Relaxed structures from a DFT study of C at the coincidence interface of W(001) with TiN(001)

They can include metastable forms and reference structures, such as a clean host or a free molecule. Learned potentials proposed many of the starting structures, and made any amorphous part.

A periodic cell (CN36Ti36W71), relaxed in r2SCAN with the first 26 atoms held:
144
Lattice="6.3378 6.3378 0 -6.3378 6.3378 0 -0.3245 -0.1591 23.2528" pbc="T T T"
N -2.118 2.062 18.87
N -2.119 6.201 18.91
Ti 0.068 2.067 19.05
Ti -2.116 4.141 18.964
Ti 2.026 4.206 18.97
Ti -4.272 6.193 19.004
Ti 0.036 6.19 19.003
Ti 2.041 8.398 19.037
Ti 0.068 10.536 18.996
N -4.201 4.13 19.093
N -0.037 4.132 19.072
Ti 4.22 6.175 19.131
N -6.37 6.317 19.1
N 2.133 6.314 19.102
N -4.193 8.297 19.132
N -0.04 8.288 19.119
Ti -2.117 8.389 19.137
N -2.12 10.441 19.359
W -0.519 0.673 21.23
W -3.765 3.986 21.232
W -0.496 3.985 21.228
W 2.596 7.008 21.234
W -3.68 7.329 21.275
W -0.574 7.338 21.261
W 2.849 3.907 21.353
W -0.785 10.265 21.368
W -0.211 0.963 1.118
W -3.375 4.124 1.108
W -0.227 4.122 1.107
W 2.938 4.127 1.142
W -3.394 7.275 1.129
W -0.205 7.277 1.125
W 2.947 7.304 1.12
W -0.203 10.464 1.147
W -1.798 2.537 2.665
W 1.367 2.531 2.686
W -4.964 5.701 2.69
W -1.798 5.696 2.669
W 1.37 5.704 2.683
W 4.54 5.71 2.706
W -1.796 8.867 2.726
W 1.377 8.871 2.693
W -0.21 0.94 4.266
W -3.379 4.112 4.261
W -0.207 4.11 4.264
W 2.963 4.111 4.271
W -3.379 7.278 4.274
W -0.208 7.282 4.275
W 2.959 7.284 4.273
W -0.209 10.45 4.288
W -1.792 2.52 5.826
W 1.388 2.519 5.84
W -1.793 5.693 5.821
W 1.387 5.694 5.831
W -4.963 5.691 5.856
W 4.546 5.69 5.868
W -1.79 8.86 5.89
W 1.373 8.861 5.87
W -0.199 0.941 7.415
W -3.369 4.097 7.396
W -0.186 4.089 7.407
W 2.972 4.093 7.407
W -3.378 7.27 7.424
W -0.196 7.256 7.423
W 2.968 7.277 7.424
W -0.214 10.453 7.447
W -1.777 5.653 8.937
W -1.771 2.54 8.967
W 1.383 2.523 9.033
W -4.941 5.678 9.018
W 1.409 5.654 8.974
W 4.523 5.721 9.042
W -1.794 8.837 9.101
W 1.372 8.885 9.062
W -0.261 1.129 10.537
W -3.03 4.121 10.546
W 2.842 4.12 10.531
W -3.437 7.137 10.535
C -0.196 8.707 10.545
W -0.194 6.757 10.639
W 2.934 7.399 10.553
W -0.214 10.695 10.653
N -0.049 1.982 12.545
N -2.193 4.138 12.541
Ti -0.031 4.104 12.605
N 2.136 4.14 12.6
N -0.046 6.265 12.631
Ti -2.111 2.059 12.679
Ti -2.14 6.224 12.723
Ti 2.058 6.194 12.729
N -4.205 6.329 12.711
N 2.115 8.313 12.655
Ti -4.304 8.421 12.682
Ti -0.038 8.487 12.731
Ti -4.311 4.181 12.808
N 4.205 6.248 12.84
Ti -2.094 10.513 12.84
N -0.029 10.545 12.769
Ti -6.322 6.236 12.86
N -2.097 8.416 12.853
Ti -2.141 4.134 14.731
N -0.019 4.143 14.705
Ti -0.022 6.258 14.743
N -2.127 2.044 14.789
Ti -0.018 2.036 14.751
N -4.24 4.148 14.829
Ti 2.1 4.135 14.818
N -2.121 6.246 14.802
Ti -4.198 6.301 14.826
N 2.084 6.251 14.83
Ti 4.171 6.307 14.822
Ti -2.155 8.347 14.818
Ti 2.121 8.342 14.779
N -4.248 8.381 14.833
N -6.355 6.268 14.885
N -0.015 8.366 14.852
N -2.132 10.489 14.897
Ti -0.024 10.476 14.876
N 0.001 2.035 16.917
Ti -4.218 4.122 16.913
N -2.119 4.139 16.88
Ti -0.026 4.123 16.877
N 2.099 4.139 16.923
N -0.007 6.25 16.902
N -4.235 6.257 16.929
N 2.089 8.364 16.927
Ti -2.116 1.996 16.963
N 4.214 6.235 16.981
Ti -6.378 6.292 16.969
Ti -2.114 6.3 16.953
Ti 2.122 6.279 16.967
Ti -4.206 8.367 16.996
N -2.121 8.382 16.99
Ti -0.045 8.351 16.987
Ti -2.128 10.468 17.029
N -0.014 10.476 16.96
W -2.128 2.378 22.714
W -5.286 5.545 22.746
W 1.03 5.545 22.741
W -2.126 5.559 22.717
W 1.022 2.388 22.758
W 4.205 5.586 22.834
W 1.058 8.728 22.761
W -2.128 8.698 22.897

A periodic cell (CN36Ti36W71), relaxed in r2SCAN with the first 26 atoms held:
144
Lattice="6.3378 6.3378 0 -6.3378 6.3378 0 -0.3245 -0.1591 23.2528" pbc="T T T"
N -2.118 2.062 18.87
N -2.119 6.201 18.91
Ti 0.068 2.067 19.05
Ti -2.116 4.141 18.964
Ti 2.026 4.206 18.97
Ti -4.272 6.193 19.004
Ti 0.036 6.19 19.003
Ti 2.041 8.398 19.037
Ti 0.068 10.536 18.996
N -4.201 4.13 19.093
N -0.037 4.132 19.072
Ti 4.22 6.175 19.131
N -6.37 6.317 19.1
N 2.133 6.314 19.102
N -4.193 8.297 19.132
N -0.04 8.288 19.119
Ti -2.117 8.389 19.137
N -2.12 10.441 19.359
W -0.519 0.673 21.23
W -3.765 3.986 21.232
W -0.496 3.985 21.228
W 2.596 7.008 21.234
W -3.68 7.329 21.275
W -0.574 7.338 21.261
W 2.849 3.907 21.353
W -0.785 10.265 21.368
W -0.201 0.974 1.118
W -3.365 4.134 1.108
W -0.216 4.133 1.107
W 2.95 4.138 1.142
W -3.384 7.285 1.13
W -0.194 7.287 1.125
W 2.958 7.315 1.12
W -0.192 10.476 1.146
W 1.38 2.546 2.686
W -1.783 2.553 2.664
W -4.949 5.716 2.693
W -1.783 5.712 2.668
W 1.385 5.719 2.685
W 4.556 5.726 2.706
W -1.782 8.884 2.722
W 1.392 8.888 2.692
W -0.189 0.962 4.265
W -3.358 4.133 4.267
W -0.185 4.133 4.264
W 2.983 4.133 4.274
W -3.361 7.299 4.276
W -0.188 7.304 4.267
W 2.979 7.304 4.273
W -0.19 10.471 4.288
W -1.765 2.542 5.818
W 1.409 2.543 5.841
W -1.765 5.725 5.818
W 1.409 5.723 5.84
W -4.938 5.716 5.869
W 4.57 5.715 5.87
W -1.767 8.89 5.875
W 1.4 8.887 5.869
W -0.164 0.96 7.403
W -3.323 4.133 7.406
W -0.149 4.133 7.41
W 2.99 4.132 7.425
W -3.347 7.305 7.426
W -0.164 7.305 7.404
W 2.99 7.299 7.426
W -0.197 10.469 7.447
W -1.721 2.539 8.927
W -1.722 5.726 8.926
W 1.4 2.548 9.03
W 1.4 5.717 9.029
W -4.938 5.695 9.056
W 4.557 5.75 9.052
W -1.78 8.852 9.056
W 1.4 8.909 9.057
W -0.233 1.184 10.544
W 2.876 4.132 10.534
W -0.235 7.077 10.546
W -3.382 7.189 10.545
W 2.96 7.413 10.546
C 1.63 10.472 10.536
W -2.754 4.132 10.627
W -0.371 10.471 10.643
N -0.057 1.97 12.563
N -2.168 4.132 12.596
Ti -0.008 4.132 12.605
N 2.122 4.131 12.587
N -0.058 6.295 12.567
Ti -2.117 2.023 12.708
Ti -4.391 4.133 12.732
Ti -2.119 6.243 12.713
Ti 2.029 6.192 12.692
N -4.223 6.293 12.666
N 2.114 8.313 12.665
Ti -4.311 8.41 12.688
Ti -6.379 6.187 12.824
N 4.191 6.223 12.849
Ti -0.039 8.414 12.82
N -0.109 10.469 12.776
N -2.145 8.379 12.859
Ti -2.135 10.469 12.884
Ti -0.021 2.017 14.746
Ti -2.148 4.133 14.72
N -0.028 4.133 14.7
N -2.134 2.033 14.794
N -4.25 4.133 14.82
Ti 2.078 4.132 14.819
N -2.135 6.231 14.798
Ti -0.023 6.248 14.757
N 2.074 6.242 14.827
Ti -4.223 6.269 14.795
Ti 4.156 6.292 14.829
Ti -2.182 8.315 14.836
Ti 2.115 8.335 14.787
N -4.265 8.363 14.832
N -6.369 6.253 14.863
N -0.031 8.353 14.864
N -2.145 10.47 14.919
Ti -0.026 10.47 14.879
N -0.003 2.028 16.914
Ti -4.224 4.119 16.914
N -2.125 4.134 16.877
Ti -0.03 4.12 16.874
N 2.092 4.133 16.925
N -4.242 6.248 16.92
N -0.014 6.242 16.902
N 2.086 8.36 16.929
Ti -2.121 1.991 16.964
N 4.21 6.229 16.984
Ti -6.381 6.285 16.968
Ti -2.126 6.289 16.954
Ti 2.119 6.274 16.972
Ti -0.051 8.343 16.984
Ti -4.214 8.356 16.995
N -2.129 8.374 16.996
Ti -2.134 10.46 17.025
N -0.02 10.47 16.961
W -2.122 2.384 22.713
W 1.035 5.55 22.742
W -5.28 5.551 22.746
W -2.12 5.564 22.717
W 1.027 2.394 22.758
W 4.211 5.59 22.834
W 1.063 8.733 22.759
W -2.124 8.702 22.897

A periodic cell (CN36Ti36W70), relaxed in r2SCAN with the first 26 atoms held:
143
Lattice="6.3378 6.3378 0 -6.3378 6.3378 0 -0.3245 -0.1591 23.2528" pbc="T T T"
N -2.118 2.062 18.87
N -2.119 6.201 18.91
Ti 0.068 2.067 19.05
Ti -2.116 4.141 18.964
Ti 2.026 4.206 18.97
Ti -4.272 6.193 19.004
Ti 0.036 6.19 19.003
Ti 2.041 8.398 19.037
Ti 0.068 10.536 18.996
N -4.201 4.13 19.093
N -0.037 4.132 19.072
Ti 4.22 6.175 19.131
N -6.37 6.317 19.1
N 2.133 6.314 19.102
N -4.193 8.297 19.132
N -0.04 8.288 19.119
Ti -2.117 8.389 19.137
N -2.12 10.441 19.359
W -0.519 0.673 21.23
W -3.765 3.986 21.232
W -0.496 3.985 21.228
W 2.596 7.008 21.234
W -3.68 7.329 21.275
W -0.574 7.338 21.261
W 2.849 3.907 21.353
W -0.785 10.265 21.368
W -0.258 0.975 1.143
W -3.421 4.135 1.132
W -0.273 4.133 1.133
W 2.902 7.312 1.144
W 2.892 4.137 1.164
W -3.44 7.288 1.152
W -0.252 7.287 1.152
W -0.25 10.476 1.17
W 1.299 2.547 2.721
W -1.864 2.552 2.7
W -5.031 5.719 2.724
W -1.864 5.712 2.704
W 1.303 5.717 2.72
W 4.473 5.725 2.738
W 1.311 8.885 2.724
W -1.864 8.883 2.754
W -0.297 0.967 4.313
W -3.464 4.132 4.302
W -0.293 4.133 4.316
W 2.874 4.132 4.317
W -3.468 7.301 4.321
W -0.296 7.299 4.316
W 2.871 7.301 4.319
W -0.296 10.471 4.316
W -1.895 2.544 5.88
W 1.269 2.546 5.904
W -5.078 5.724 5.91
W -1.894 5.72 5.88
W 1.27 5.717 5.903
W 4.437 5.718 5.918
W -1.9 8.884 5.923
W 1.26 8.878 5.91
W -3.516 4.132 7.409
W -0.323 0.976 7.493
W -0.343 4.132 7.5
W 2.831 4.132 7.458
W -3.499 7.287 7.504
W -0.322 7.287 7.492
W 2.839 7.316 7.504
W -0.332 10.469 7.465
W -1.979 2.608 9.068
W 1.221 2.559 9.1
W -1.979 5.655 9.068
W 1.221 5.705 9.098
W 4.4 5.738 9.072
W -1.937 8.862 9.074
W -5.1 5.667 9.167
W 1.238 8.935 9.166
C -3.463 4.132 9.614
W 2.754 4.133 10.547
W -0.428 1.164 10.592
W -0.426 7.096 10.593
W -3.497 7.213 10.622
W 2.843 7.387 10.623
W -0.438 10.468 10.556
Ti -3.972 4.131 11.656
N -0.011 1.954 12.583
N -2.097 4.132 12.647
Ti 0.012 4.132 12.571
N 2.171 4.131 12.629
N -4.09 6.256 12.554
N -0.012 6.311 12.586
N 2.249 8.348 12.552
N 0.075 10.469 12.635
Ti -2.059 2.109 12.708
Ti -6.132 6.134 12.714
Ti 2.052 6.142 12.705
Ti -2.061 6.157 12.712
Ti -4.286 8.458 12.704
Ti 0.205 8.465 12.712
N 4.254 6.219 12.781
N -2.084 8.382 12.792
Ti -2.067 10.469 12.797
Ti 0.019 2.007 14.725
N 0.02 4.132 14.703
Ti -4.172 6.216 14.75
Ti 0.017 6.258 14.735
Ti 4.254 6.281 14.736
Ti -2.085 8.324 14.744
Ti 2.165 8.386 14.739
N -2.076 2.027 14.782
Ti -2.132 4.132 14.764
Ti 2.138 4.132 14.797
N -6.299 6.244 14.815
N -2.077 6.235 14.787
N 2.141 6.255 14.814
N -4.199 8.35 14.818
N 0.039 8.36 14.817
Ti 0.082 10.469 14.808
N -4.19 4.133 14.861
N -2.077 10.47 14.859
N 0.026 2.022 16.902
Ti -4.205 4.12 16.938
N -2.1 4.132 16.889
Ti 0.003 4.119 16.878
N 2.128 4.133 16.911
N -4.213 6.247 16.898
N 0.017 6.247 16.89
Ti -6.348 6.275 16.947
Ti -2.101 6.298 16.939
Ti 2.152 6.276 16.944
N 2.115 8.36 16.906
N 0.012 10.469 16.929
Ti -2.095 1.98 16.953
N 4.238 6.226 16.957
Ti -4.183 8.35 16.965
Ti -0.019 8.35 16.962
N -2.1 8.377 16.969
Ti -2.099 10.461 16.977
W -2.152 2.382 22.733
W -2.15 5.565 22.736
W 1 2.393 22.77
W -5.311 5.55 22.764
W 1.004 5.553 22.755
W 4.182 5.587 22.848
W 1.032 8.734 22.777
W -2.151 8.704 22.911

A periodic cell (CN36Ti36W71), relaxed in r2SCAN with the first 26 atoms held:
144
Lattice="6.3378 6.3378 0 -6.3378 6.3378 0 -0.3245 -0.1591 23.2528" pbc="T T T"
N -2.118 2.062 18.87
N -2.119 6.201 18.91
Ti 0.068 2.067 19.05
Ti -2.116 4.141 18.964
Ti 2.026 4.206 18.97
Ti -4.272 6.193 19.004
Ti 0.036 6.19 19.003
Ti 2.041 8.398 19.037
Ti 0.068 10.536 18.996
N -4.201 4.13 19.093
N -0.037 4.132 19.072
Ti 4.22 6.175 19.131
N -6.37 6.317 19.1
N 2.133 6.314 19.102
N -4.193 8.297 19.132
N -0.04 8.288 19.119
Ti -2.117 8.389 19.137
N -2.12 10.441 19.359
W -0.519 0.673 21.23
W -3.765 3.986 21.232
W -0.496 3.985 21.228
W 2.596 7.008 21.234
W -3.68 7.329 21.275
W -0.574 7.338 21.261
W 2.849 3.907 21.353
W -0.785 10.265 21.368
W -0.216 0.99 1.111
W -3.378 4.149 1.101
W -0.229 4.148 1.1
W 2.936 4.154 1.134
W -3.398 7.301 1.12
W -0.207 7.302 1.118
W 2.946 7.329 1.113
W -0.205 10.492 1.136
W -1.802 2.574 2.657
W 1.361 2.57 2.674
W -4.969 5.74 2.68
W -1.801 5.733 2.651
W 1.367 5.741 2.674
W 4.537 5.748 2.698
W -1.801 8.907 2.71
W 1.375 8.909 2.676
W -0.216 0.992 4.256
W -3.386 4.16 4.251
W -0.212 4.161 4.252
W 2.957 4.164 4.262
W -3.387 7.331 4.254
W -0.21 7.335 4.255
W 2.956 7.333 4.265
W -0.215 10.502 4.266
W -1.797 2.579 5.819
W 1.374 2.585 5.824
W -4.977 5.753 5.844
W -1.803 5.762 5.778
W 1.381 5.758 5.825
W 1.371 8.926 5.839
W 4.538 5.756 5.864
W -1.795 8.933 5.854
W -0.216 1.004 7.409
W -3.398 4.156 7.388
W -0.186 4.159 7.385
W 2.963 4.183 7.408
W 2.96 7.346 7.438
W -3.395 7.36 7.385
W -0.186 7.366 7.391
W -0.216 10.517 7.415
W -1.772 5.753 8.761
W -1.779 2.614 8.985
W 1.348 2.627 9.011
W -4.979 5.761 9.027
W 1.372 5.759 9.002
W -1.795 8.947 9.033
W 1.362 8.961 9.048
W 4.539 5.779 9.071
W -3.398 7.334 10.407
W -0.23 1.195 10.532
W -3.064 4.227 10.539
W 2.826 4.197 10.526
W -0.236 7.088 10.541
W -0.181 10.508 10.529
W 2.891 7.473 10.553
C -1.912 5.924 10.761
N -0.044 1.956 12.563
N -2.194 4.092 12.637
Ti -0.037 4.129 12.629
N 2.133 4.12 12.591
N -0.015 6.282 12.642
Ti -2.104 2.042 12.674
Ti -2.157 6.245 12.741
Ti 2.048 6.178 12.69
N 2.141 8.279 12.692
Ti -4.298 8.387 12.658
N -0.027 10.451 12.698
Ti -4.312 4.103 12.821
Ti -6.329 6.162 12.816
N -4.247 6.237 12.799
Ti 0.004 8.396 12.808
Ti -2.08 10.443 12.809
N 4.238 6.186 12.856
N -2.112 8.365 12.866
Ti -0.017 2.008 14.742
N -0.018 4.122 14.709
N -2.12 2.017 14.792
N -4.239 4.117 14.848
Ti -2.141 4.121 14.762
Ti 2.101 4.116 14.792
N -2.122 6.222 14.837
Ti -0.019 6.242 14.777
N 2.089 6.221 14.826
Ti -4.213 6.277 14.839
Ti 4.181 6.265 14.806
Ti -2.165 8.324 14.841
Ti 2.136 8.306 14.8
N -4.252 8.359 14.837
N -6.354 6.239 14.863
N -0.013 8.341 14.866
N -2.132 10.458 14.882
Ti -0.023 10.452 14.878
N 0.002 2.022 16.915
Ti -4.221 4.109 16.922
N -2.118 4.124 16.891
Ti -0.02 4.112 16.873
N 2.102 4.128 16.918
N -4.239 6.244 16.943
N -0.003 6.236 16.911
N 2.094 8.349 16.933
Ti -2.11 1.977 16.971
N 4.217 6.22 16.979
Ti -6.38 6.278 16.97
Ti -2.116 6.294 16.96
Ti 2.132 6.262 16.979
Ti -0.045 8.339 16.985
Ti -4.209 8.358 17.008
N -2.124 8.371 16.997
Ti -2.129 10.454 17.028
N -0.015 10.464 16.96
W -2.128 2.392 22.709
W -5.285 5.559 22.742
W -2.126 5.57 22.709
W 1.028 5.559 22.737
W 1.02 2.402 22.751
W 4.206 5.599 22.828
W 1.058 8.742 22.752
W -2.129 8.709 22.892

A periodic cell (CN36Ti36W71), relaxed in r2SCAN with the first 26 atoms held:
144
Lattice="6.3378 6.3378 0 -6.3378 6.3378 0 -0.3245 -0.1591 23.2528" pbc="T T T"
N -2.118 2.062 18.87
N -2.119 6.201 18.91
Ti 0.068 2.067 19.05
Ti -2.116 4.141 18.964
Ti 2.026 4.206 18.97
Ti -4.272 6.193 19.004
Ti 0.036 6.19 19.003
Ti 2.041 8.398 19.037
Ti 0.068 10.536 18.996
N -4.201 4.13 19.093
N -0.037 4.132 19.072
Ti 4.22 6.175 19.131
N -6.37 6.317 19.1
N 2.133 6.314 19.102
N -4.193 8.297 19.132
N -0.04 8.288 19.119
Ti -2.117 8.389 19.137
N -2.12 10.441 19.359
W -0.519 0.673 21.23
W -3.765 3.986 21.232
W -0.496 3.985 21.228
W 2.596 7.008 21.234
W -3.68 7.329 21.275
W -0.574 7.338 21.261
W 2.849 3.907 21.353
W -0.785 10.265 21.368
W -0.211 0.959 1.111
W -3.375 4.119 1.1
W -0.227 4.118 1.1
W 2.938 4.121 1.134
W -3.394 7.27 1.121
W -0.206 7.272 1.117
W 2.947 7.298 1.109
W -0.202 10.46 1.136
W -1.798 2.531 2.647
W 1.366 2.524 2.675
W -4.964 5.694 2.675
W -1.799 5.69 2.661
W 1.368 5.695 2.672
W 4.54 5.702 2.695
W -1.797 8.86 2.713
W 1.377 8.864 2.679
W -0.208 0.931 4.252
W -3.382 4.105 4.25
W -0.208 4.106 4.251
W 2.961 4.101 4.262
W -3.38 7.27 4.266
W -0.21 7.273 4.258
W 2.956 7.271 4.25
W -0.21 10.439 4.265
W -1.798 2.504 5.777
W 1.385 2.507 5.824
W -4.963 5.676 5.838
W -1.793 5.687 5.818
W 1.379 5.681 5.822
W 4.547 5.669 5.849
W 1.367 8.848 5.843
W -1.795 8.846 5.869
W -0.181 0.898 7.389
W -3.392 4.108 7.386
W -0.181 4.108 7.383
W 2.968 4.081 7.407
W 2.948 7.242 7.384
W -3.374 7.256 7.437
W -0.21 7.26 7.408
W -0.211 10.419 7.414
W -1.763 2.513 8.759
W 1.377 2.506 9.001
W -4.972 5.641 9.047
W 1.354 5.637 9.009
W -1.775 5.651 8.985
W 4.551 5.653 9.03
W 1.367 8.84 9.028
W -1.794 8.822 9.073
W 2.953 7.261 10.403
W -0.228 1.176 10.54
W -3.06 4.034 10.537
W 2.832 4.067 10.525
W -0.222 7.071 10.53
W -0.177 10.428 10.528
W -3.448 7.126 10.552
C -1.904 2.341 10.757
N -0.012 1.986 12.638
Ti -0.033 4.14 12.626
N 2.136 4.145 12.591
N -2.192 4.174 12.637
N -0.041 6.312 12.566
Ti -2.153 2.022 12.738
Ti -2.102 6.226 12.674
Ti 2.043 6.219 12.658
N -4.194 6.327 12.695
Ti -4.287 8.425 12.686
N -0.025 10.49 12.698
Ti -4.31 4.165 12.821
Ti -6.335 6.208 12.812
Ti 0.009 8.441 12.815
N 2.086 8.375 12.806
Ti -2.078 10.499 12.809
N 4.225 6.241 12.857
N -2.096 8.419 12.868
N -0.016 4.146 14.707
N -2.12 2.043 14.834
Ti -0.015 2.026 14.765
Ti -2.138 4.145 14.761
N -4.237 4.152 14.848
Ti 2.104 4.151 14.79
N -2.118 6.25 14.796
N 2.087 6.248 14.832
Ti -4.199 6.302 14.807
Ti -0.017 6.26 14.753
Ti 4.173 6.283 14.833
Ti -2.158 8.346 14.814
Ti 2.129 8.33 14.833
N -4.249 8.385 14.83
N -6.349 6.267 14.864
N -0.015 8.369 14.866
N -2.13 10.486 14.883
Ti -0.022 10.489 14.879
N 0.007 2.036 16.923
Ti -4.221 4.13 16.922
N -2.116 4.144 16.89
Ti -0.019 4.129 16.871
N 2.102 4.14 16.917
N -0.007 6.249 16.902
N -4.233 6.261 16.924
Ti -2.108 1.989 16.969
N 4.217 6.233 16.985
Ti -6.373 6.288 16.969
Ti -2.114 6.306 16.962
Ti 2.124 6.273 16.988
Ti -0.049 8.35 16.987
Ti -4.202 8.368 17.002
N -2.122 8.384 16.991
N 2.089 8.364 16.953
Ti -2.128 10.467 17.029
N -0.014 10.478 16.96
W -2.127 2.377 22.706
W -5.284 5.543 22.738
W 1.03 5.541 22.734
W -2.125 5.555 22.712
W 1.022 2.385 22.753
W 4.206 5.585 22.83
W 1.059 8.726 22.755
W -2.128 8.694 22.891

A periodic cell (CN36Ti36W71), relaxed in r2SCAN with the first 26 atoms held:
144
Lattice="6.3378 6.3378 0 -6.3378 6.3378 0 -0.3245 -0.1591 23.2528" pbc="T T T"
N -2.118 2.062 18.87
N -2.119 6.201 18.91
Ti 0.068 2.067 19.05
Ti -2.116 4.141 18.964
Ti 2.026 4.206 18.97
Ti -4.272 6.193 19.004
Ti 0.036 6.19 19.003
Ti 2.041 8.398 19.037
Ti 0.068 10.536 18.996
N -4.201 4.13 19.093
N -0.037 4.132 19.072
Ti 4.22 6.175 19.131
N -6.37 6.317 19.1
N 2.133 6.314 19.102
N -4.193 8.297 19.132
N -0.04 8.288 19.119
Ti -2.117 8.389 19.137
N -2.12 10.441 19.359
W -0.519 0.673 21.23
W -3.765 3.986 21.232
W -0.496 3.985 21.228
W 2.596 7.008 21.234
W -3.68 7.329 21.275
W -0.574 7.338 21.261
W 2.849 3.907 21.353
W -0.785 10.265 21.368
W -0.204 0.97 1.114
W -3.368 4.132 1.103
W -0.22 4.13 1.102
W 2.946 4.134 1.137
W -3.387 7.282 1.124
W -0.199 7.285 1.12
W 2.955 7.312 1.113
W -0.195 10.473 1.137
W -1.787 2.549 2.656
W 1.377 2.541 2.68
W -4.954 5.712 2.686
W -1.789 5.708 2.664
W 1.379 5.714 2.667
W 4.551 5.721 2.699
W -1.787 8.879 2.712
W 1.388 8.882 2.682
W -0.196 0.956 4.26
W -3.367 4.127 4.257
W -0.197 4.126 4.253
W 2.975 4.125 4.266
W -3.369 7.291 4.271
W -0.198 7.299 4.261
W 2.974 7.3 4.257
W -0.196 10.465 4.269
W -1.772 2.54 5.811
W 1.402 2.534 5.832
W -1.779 5.715 5.823
W 1.403 5.718 5.791
W 1.389 8.885 5.848
W -4.945 5.709 5.86
W 4.569 5.705 5.856
W -1.775 8.878 5.864
W -0.175 0.951 7.412
W -3.354 4.131 7.409
W -0.188 4.112 7.384
W 3.006 4.103 7.404
W -3.36 7.287 7.446
W -0.205 7.314 7.399
W 2.997 7.31 7.395
W -0.192 10.459 7.421
W 1.397 5.698 8.798
W -1.721 2.57 8.949
W 1.401 2.544 9.023
W -1.744 5.694 8.993
W 4.581 5.716 9.043
W 1.404 8.898 9.031
W -4.953 5.68 9.058
W -1.768 8.857 9.085
W -0.224 1.19 10.538
W -3.042 4.081 10.536
W -3.419 7.16 10.548
W 2.996 7.384 10.457
W -0.203 10.423 10.529
W 2.794 4.162 10.563
W -0.146 7.04 10.57
C 1.575 5.846 10.793
N -0.057 1.977 12.546
N -2.197 4.128 12.528
Ti -0.015 4.156 12.581
Ti -2.126 2.049 12.669
N 2.149 4.101 12.702
Ti -2.117 6.21 12.685
N -4.209 6.311 12.689
N -0.088 6.325 12.692
N 2.088 8.327 12.749
Ti -4.309 8.409 12.695
N -0.036 10.474 12.696
Ti -4.327 4.144 12.8
Ti -6.339 6.183 12.801
Ti 2.062 6.215 12.756
Ti -0.021 8.427 12.841
Ti -2.091 10.474 12.831
N 4.208 6.21 12.851
N -2.115 8.397 12.873
Ti -0.025 2.022 14.727
Ti -2.141 4.136 14.717
N -0.021 4.138 14.696
N -2.122 2.037 14.788
N -4.24 4.138 14.828
Ti 2.1 4.134 14.839
N -2.132 6.236 14.799
Ti -4.213 6.281 14.805
Ti -0.028 6.253 14.794
Ti 4.187 6.293 14.825
Ti -2.173 8.327 14.825
Ti 2.142 8.338 14.819
N -4.259 8.369 14.835
N 2.086 6.245 14.867
N -6.357 6.26 14.851
N -0.021 8.361 14.881
N -2.133 10.475 14.9
Ti -0.025 10.479 14.878
N 0.001 2.029 16.912
Ti -4.217 4.123 16.914
N -2.12 4.137 16.878
Ti -0.03 4.115 16.889
N 2.098 4.132 16.931
N -0.013 6.244 16.914
N -4.238 6.253 16.922
N 2.088 8.363 16.946
Ti -2.109 1.993 16.966
N 4.216 6.23 16.984
Ti -6.378 6.289 16.963
Ti -2.122 6.294 16.96
Ti 2.126 6.274 16.977
Ti -0.049 8.349 16.985
Ti -4.211 8.358 17
N -2.126 8.377 16.996
Ti -2.129 10.462 17.031
N -0.015 10.476 16.961
W -2.124 2.382 22.708
W -5.281 5.55 22.743
W 1.034 5.548 22.735
W -2.121 5.561 22.715
W 1.025 2.392 22.755
W 4.209 5.589 22.83
W 1.062 8.732 22.756
W -2.125 8.7 22.891
